Relaxed structures from a DFT study of atomic Cl adsorbed on Ni-terminated δ-Ni2Si(100) (axes b < a < c) precovered with 11.5 H per nm²

They can include metastable forms and reference structures, such as a clean host or a free molecule. Learned potentials proposed many of the starting structures, and made any amorphous part.

A slab (ClH12Ni48Si24), relaxed in rev-vdW-DF2 with the first 32 atoms held:
85
Lattice="10.2355 0 0 -0.551 10.2207 0 0 0 22.5" pbc="T T F"
Ni 0.311 1.679 6
Ni 7.85 4.234 6
Ni 5.154 6.789 6
Ni 2.457 9.344 6
Ni 4.737 0.949 6.646
Ni 2.041 3.504 6.646
Ni 9.58 6.059 6.646
Ni 6.883 8.614 6.646
Si 9.008 0.055 6.872
Si 6.311 2.61 6.872
Si 3.615 5.165 6.872
Si 0.918 7.72 6.872
Si 2.542 1.332 7.232
Si -0.155 3.887 7.232
Si 7.384 6.443 7.232
Si 4.687 8.998 7.232
Ni 8.507 2.226 7.459
Ni 5.81 4.782 7.459
Ni 3.114 7.337 7.459
Ni 0.417 9.892 7.459
Ni 6.777 0.401 8.104
Ni 4.081 2.956 8.104
Ni 1.384 5.511 8.104
Ni 8.923 8.067 8.104
Ni 0.762 2.154 8.508
Ni 8.3 4.709 8.508
Ni 5.604 7.264 8.508
Ni 2.907 9.819 8.508
Ni 9.268 0.329 9.154
Ni 6.571 2.884 9.154
Ni 3.874 5.439 9.154
Ni 1.178 7.994 9.154
Si 4.991 1.225 9.341
Si 2.287 3.767 9.348
Si 7.135 8.878 9.254
Si 9.844 6.326 9.393
Si 8.758 2.506 9.741
Si 6.072 5.048 9.729
Si 3.359 7.612 9.725
Si 0.682 10.155 9.736
Ni 7.642 6.7 9.933
Ni 4.928 9.262 9.916
Ni 2.797 1.585 10
Ni 0.085 4.156 10.032
Ni 7.214 0.916 10.595
Ni 4.571 3.432 10.56
Ni 1.824 6.024 10.567
Ni 9.418 8.534 10.589
Ni 0.303 1.659 11.006
Ni 5.109 6.769 11.016
Ni 7.82 4.236 11.051
Ni 2.462 9.319 11.054
Ni 6.821 8.569 11.449
Ni 4.772 0.896 11.606
Ni 1.992 3.413 11.594
Ni 9.512 6.096 11.703
Si 8.997 0.042 11.881
Si 3.609 5.147 11.897
Si 6.269 2.547 12.1
Si 0.889 7.681 12.063
Si 7.27 6.419 12.222
Si 4.658 8.953 12.239
Si 2.589 1.252 12.343
Si -0.188 3.918 12.369
Ni 8.487 2.21 12.468
Ni 0.402 9.85 12.487
Ni 5.758 4.724 12.555
Ni 3.07 7.288 12.559
Ni 4.02 2.957 12.94
Ni 1.478 5.4 12.95
Ni 6.907 0.235 13.019
Ni 8.717 8.198 13.022
H 2.507 3.936 13.172
H 8.788 6.531 13.22
H 1.671 0.53 13.578
H 9.33 2.959 13.575
H 6.532 5.701 13.564
H 3.985 8.136 13.563
H 7.793 1.464 13.699
H -0.222 8.995 13.704
H 5.014 3.961 13.81
H 2.354 6.498 13.821
H 3.469 1.824 13.861
H 0.385 4.716 13.869
Cl 7.19 9.003 14.592

A slab (ClH12Ni48Si24), relaxed in rev-vdW-DF2 with the first 32 atoms held:
85
Lattice="10.2355 0 0 -0.551 10.2207 0 0 0 22.5" pbc="T T F"
Ni 0.311 1.679 6
Ni 7.85 4.234 6
Ni 5.154 6.789 6
Ni 2.457 9.344 6
Ni 4.737 0.949 6.646
Ni 2.041 3.504 6.646
Ni 9.58 6.059 6.646
Ni 6.883 8.614 6.646
Si 9.008 0.055 6.872
Si 6.311 2.61 6.872
Si 3.615 5.165 6.872
Si 0.918 7.72 6.872
Si 2.542 1.332 7.232
Si -0.155 3.887 7.232
Si 7.384 6.443 7.232
Si 4.687 8.998 7.232
Ni 8.507 2.226 7.459
Ni 5.81 4.782 7.459
Ni 3.114 7.337 7.459
Ni 0.417 9.892 7.459
Ni 6.777 0.401 8.104
Ni 4.081 2.956 8.104
Ni 1.384 5.511 8.104
Ni 8.923 8.067 8.104
Ni 0.762 2.154 8.508
Ni 8.3 4.709 8.508
Ni 5.604 7.264 8.508
Ni 2.907 9.819 8.508
Ni 9.268 0.329 9.154
Ni 6.571 2.884 9.154
Ni 3.874 5.439 9.154
Ni 1.178 7.994 9.154
Si 4.981 1.206 9.318
Si 9.833 6.327 9.265
Si 2.307 3.776 9.386
Si 7.14 8.895 9.386
Si 8.762 2.494 9.718
Si 6.064 5.05 9.718
Si 3.38 7.606 9.745
Si 0.672 10.173 9.745
Ni 0.099 4.142 9.933
Ni 7.625 6.71 9.933
Ni 2.773 1.613 10.024
Ni 4.956 9.243 10.024
Ni 7.255 0.894 10.57
Ni 4.547 3.459 10.57
Ni 1.87 5.98 10.575
Ni 9.365 8.578 10.575
Ni 0.256 1.688 11.036
Ni 7.778 4.157 11.043
Ni 5.166 6.735 11.036
Ni 2.469 9.357 11.023
Ni 4.72 0.93 11.535
Ni 9.517 5.993 11.464
Ni 1.966 3.505 11.693
Ni 6.888 8.539 11.692
Si 0.898 7.699 11.887
Si 8.981 0.019 12.033
Si 3.58 5.136 12.033
Si 6.264 2.561 12.079
Si 9.972 3.853 12.225
Si 7.356 6.332 12.225
Si 2.576 1.332 12.381
Ni 3.102 7.319 12.445
Si 4.685 9.031 12.381
Ni 0.4 9.879 12.445
Ni 8.469 2.172 12.611
Ni 5.758 4.741 12.611
Ni 6.766 0.436 12.949
Ni 4.117 2.947 12.949
Ni 1.23 5.597 13.002
Ni 9.017 7.918 13.002
H 1.357 3.932 13.215
H 7.347 7.954 13.214
H 1.755 0.431 13.565
H 9.273 3.151 13.595
H 6.69 5.598 13.595
H 3.83 8.163 13.565
H 2.54 6.406 13.653
H -0.478 9.267 13.655
H 7.727 1.401 13.871
H 3.305 1.945 13.873
H 5.027 3.959 13.87
H 5.256 9.794 13.873
Cl -0.269 6.467 14.563

A slab (ClH12Ni48Si24), relaxed in rev-vdW-DF2 with the first 32 atoms held:
85
Lattice="10.2355 0 0 -0.551 10.2207 0 0 0 22.5" pbc="T T F"
Ni 0.311 1.679 6
Ni 7.85 4.234 6
Ni 5.154 6.789 6
Ni 2.457 9.344 6
Ni 4.737 0.949 6.646
Ni 2.041 3.504 6.646
Ni 9.58 6.059 6.646
Ni 6.883 8.614 6.646
Si 9.008 0.055 6.872
Si 6.311 2.61 6.872
Si 3.615 5.165 6.872
Si 0.918 7.72 6.872
Si 2.542 1.332 7.232
Si -0.155 3.887 7.232
Si 7.384 6.443 7.232
Si 4.687 8.998 7.232
Ni 8.507 2.226 7.459
Ni 5.81 4.782 7.459
Ni 3.114 7.337 7.459
Ni 0.417 9.892 7.459
Ni 6.777 0.401 8.104
Ni 4.081 2.956 8.104
Ni 1.384 5.511 8.104
Ni 8.923 8.067 8.104
Ni 0.762 2.154 8.508
Ni 8.3 4.709 8.508
Ni 5.604 7.264 8.508
Ni 2.907 9.819 8.508
Ni 9.268 0.329 9.154
Ni 6.571 2.884 9.154
Ni 3.874 5.439 9.154
Ni 1.178 7.994 9.154
Si 2.29 3.767 9.248
Si 7.132 8.877 9.342
Si 5.003 1.22 9.382
Si 9.836 6.34 9.381
Si 8.763 2.491 9.723
Si 6.076 5.052 9.739
Si 3.369 7.617 9.739
Si 0.668 10.162 9.723
Ni 2.796 1.582 9.929
Ni 0.081 4.155 9.928
Ni 7.651 6.694 10.016
Ni 4.924 9.278 10.016
Ni 7.264 0.89 10.567
Ni 4.56 3.424 10.587
Ni 1.825 6.015 10.586
Ni 9.385 8.579 10.568
Ni 7.867 4.195 11.031
Ni 5.173 6.809 11.027
Ni 2.417 9.359 11.032
Ni 0.236 1.599 11.054
Ni 1.975 3.435 11.442
Ni 6.878 8.609 11.571
Ni 4.622 0.972 11.688
Ni 9.608 5.946 11.688
Si 3.596 5.146 11.888
Si 6.301 2.6 11.951
Si 0.909 7.709 11.951
Si 8.387 10.201 12.134
Si 2.42 1.31 12.234
Si -0.171 3.765 12.234
Si 7.357 6.447 12.343
Si 4.693 8.971 12.343
Ni 5.789 4.746 12.452
Ni 3.08 7.314 12.451
Ni 8.46 2.156 12.593
Ni 0.35 9.841 12.594
Ni 6.661 0.445 12.952
Ni 3.863 3.089 13.018
Ni 1.527 5.303 13.017
Ni 8.974 7.953 12.952
H 5.189 1.238 13.229
H 9.848 6.524 13.229
H 1.734 0.559 13.592
H 9.35 3.039 13.591
H 6.608 5.536 13.559
H 3.825 8.172 13.559
H 5.116 3.957 13.675
H 2.326 6.602 13.675
H 7.73 1.356 13.838
H 7.765 7.414 13.807
H -0.414 9.071 13.838
H 5.636 9.432 13.809
Cl 2.366 3.85 14.61

A slab (ClH12Ni48Si24), relaxed in rev-vdW-DF2 with the first 32 atoms held:
85
Lattice="10.2355 0 0 -0.551 10.2207 0 0 0 22.5" pbc="T T F"
Ni 0.311 1.679 6
Ni 7.85 4.234 6
Ni 5.154 6.789 6
Ni 2.457 9.344 6
Ni 4.737 0.949 6.646
Ni 2.041 3.504 6.646
Ni 9.58 6.059 6.646
Ni 6.883 8.614 6.646
Si 9.008 0.055 6.872
Si 6.311 2.61 6.872
Si 3.615 5.165 6.872
Si 0.918 7.72 6.872
Si 2.542 1.332 7.232
Si -0.155 3.887 7.232
Si 7.384 6.443 7.232
Si 4.687 8.998 7.232
Ni 8.507 2.226 7.459
Ni 5.81 4.782 7.459
Ni 3.114 7.337 7.459
Ni 0.417 9.892 7.459
Ni 6.777 0.401 8.104
Ni 4.081 2.956 8.104
Ni 1.384 5.511 8.104
Ni 8.923 8.067 8.104
Ni 0.762 2.154 8.508
Ni 8.3 4.709 8.508
Ni 5.604 7.264 8.508
Ni 2.907 9.819 8.508
Ni 9.268 0.329 9.154
Ni 6.571 2.884 9.154
Ni 3.874 5.439 9.154
Ni 1.178 7.994 9.154
Si 4.993 1.22 9.348
Si 2.29 3.76 9.319
Si 9.827 6.323 9.34
Si 7.137 8.88 9.314
Si 8.76 2.483 9.743
Si 6.063 5.065 9.73
Si 0.678 10.169 9.735
Si 3.365 7.591 9.761
Ni 4.931 9.259 9.943
Ni 2.799 1.582 10
Ni 0.071 4.13 9.989
Ni 7.628 6.703 9.992
Ni 4.546 3.467 10.543
Ni 1.81 5.942 10.493
Ni 9.376 8.582 10.539
Ni 7.253 0.878 10.575
Ni 7.808 4.208 11.018
Ni 0.297 1.647 11.062
Ni 5.136 6.766 11.096
Ni 2.442 9.315 11.062
Ni 2.02 3.474 11.549
Ni 6.832 8.613 11.54
Ni 4.693 0.834 11.601
Ni 9.487 5.971 11.587
Si 6.303 2.589 11.916
Si 0.88 7.702 11.88
Si 3.545 5.076 12.079
Si 8.384 10.207 12.1
Si 2.47 1.32 12.345
Si 7.292 6.445 12.34
Si 4.631 8.87 12.316
Si -0.135 3.825 12.35
Ni 3.024 7.234 12.388
Ni 8.489 2.195 12.516
Ni 5.748 4.727 12.545
Ni 0.353 9.84 12.547
Ni 4.114 2.84 12.906
Ni 1.287 5.548 12.908
Ni 8.931 7.98 12.905
Ni 6.739 0.465 12.973
H 5.095 1.447 13.141
H -0.262 6.506 13.142
H 1.777 0.412 13.608
H 9.208 3.083 13.601
H 6.631 5.508 13.604
H 2.334 6.521 13.739
H 7.723 1.492 13.781
H 2.985 2.244 13.822
H 4.985 3.942 13.782
H 0.727 4.399 13.831
H 7.777 7.382 13.796
H -0.395 9.047 13.784
Cl 5.233 9.201 14.482

A slab (H12Ni48Si24), relaxed in rev-vdW-DF2 with the first 32 atoms held:
84
Lattice="10.2355 0 0 -0.551 10.2207 0 0 0 22.5" pbc="T T F"
Ni 0.311 1.679 6
Ni 7.85 4.234 6
Ni 5.154 6.789 6
Ni 2.457 9.344 6
Ni 4.737 0.949 6.646
Ni 2.041 3.504 6.646
Ni 9.58 6.059 6.646
Ni 6.883 8.614 6.646
Si 9.008 0.055 6.872
Si 6.311 2.61 6.872
Si 3.615 5.165 6.872
Si 0.918 7.72 6.872
Si 2.542 1.332 7.232
Si -0.155 3.887 7.232
Si 7.384 6.443 7.232
Si 4.687 8.998 7.232
Ni 8.507 2.226 7.459
Ni 5.81 4.782 7.459
Ni 3.114 7.337 7.459
Ni 0.417 9.892 7.459
Ni 6.777 0.401 8.104
Ni 4.081 2.956 8.104
Ni 1.384 5.511 8.104
Ni 8.923 8.067 8.104
Ni 0.762 2.154 8.508
Ni 8.3 4.709 8.508
Ni 5.604 7.264 8.508
Ni 2.907 9.819 8.508
Ni 9.268 0.329 9.154
Ni 6.571 2.884 9.154
Ni 3.874 5.439 9.154
Ni 1.178 7.994 9.154
Si 4.983 1.208 9.305
Si 2.297 3.78 9.384
Si 9.838 6.332 9.353
Si 7.145 8.885 9.384
Si 8.764 2.498 9.718
Si 6.067 5.053 9.718
Si 3.378 7.613 9.747
Si 0.679 10.171 9.747
Ni 2.776 1.607 10.008
Ni 0.091 4.149 9.978
Ni 7.632 6.702 9.978
Ni 4.949 9.246 10.008
Ni 1.852 6.027 10.529
Ni 9.412 8.562 10.529
Ni 7.251 0.893 10.56
Ni 4.546 3.456 10.56
Ni 0.25 1.665 11.035
Ni 7.791 4.171 11.028
Ni 5.143 6.727 11.035
Ni 2.434 9.319 11.058
Ni 4.711 0.921 11.519
Ni 9.537 6.014 11.608
Ni 1.972 3.438 11.659
Ni 6.821 8.542 11.659
Si 8.968 0.022 12.003
Si 3.584 5.124 12.003
Si 6.267 2.563 12.054
Si 0.857 7.656 12.096
Si 9.983 3.884 12.285
Si 7.386 6.345 12.285
Si 2.577 1.294 12.376
Si 4.647 9.03 12.376
Ni 3.094 7.309 12.516
Ni 0.391 9.871 12.515
Ni 8.464 2.18 12.6
Ni 5.766 4.736 12.599
Ni 6.755 0.433 12.932
Ni 4.114 2.935 12.932
Ni 1.408 5.495 12.908
Ni 8.905 8.091 12.908
H 1.409 3.889 13.244
H 7.302 8.004 13.244
H 1.712 0.484 13.603
H 9.302 3.107 13.611
H 6.646 5.623 13.611
H 3.885 8.124 13.604
H 2.484 6.427 13.743
H -0.455 9.213 13.743
H 7.717 1.396 13.85
H 5.024 3.948 13.849
H 3.348 1.898 13.858
H 5.209 9.833 13.858
